{"formula": "ordered Ti0.5Zr0.5N", "sg": "P4/mmm, #123", "case": "external pressure of 4 GPa", "xc": "DFT-PBEsol", "DOS within ~0.2 eV of E_F [states/eV per atom]": 0.393, "average electron speed at the Fermi level [10⁵ m/s]": 7.676}
{"formula": "CrP", "sg": "P63/mmc, #194", "xc": "DFT (LDA)", "DOS within ~0.2 eV of E_F [states/eV per atom]": 0.591}
{"formula": "CsCl-type InRh", "sg": "Pm-3m, #221", "xc": "DFT-PBEsol", "DOS within ~0.2 eV of E_F [states/eV per atom]": 0.565, "average electron speed at the Fermi level [10⁵ m/s]": 4.039}
{"formula": "HfNbO4", "sg": "P-4m2", "case": "at 1.5 GPa", "xc": "revTPSS", "DOS within ~0.2 eV of E_F [states/eV per atom]": 0.660}